Calculated properties

| crystal | symmetry | method | formation energy from the elements [eV/atom] | observed |
|---|---|---|---|---|
| CrCsCl3 | #221 | PBE | -1.43 | - |
| Ba2LaOsO6 | R-3 | r2SCAN | -2.68 | - |
| CrVO4-type AlPO4 | - | r²SCAN0 | -2.88 | AlPO4 (phase not stated): formation enthalpy = -2.9949 eV/atom (single crystal, 298 K) |
| Li2V3O7 | R3 | r²SCAN+U | -2.38 | - |
| AlB2-type VB2 | P6/mmm | PBE | -0.74 | formation enthalpy = -203.76 kJ/mol (298 K) |
| In2Ba3S5Cl2 | #38 | r2SCAN | -1.90 | - |
| Ni10H | #83 | r2SCAN | 0.02 | - |
| Pt2NpSi2 | #139 | r2SCAN | -0.96 | - |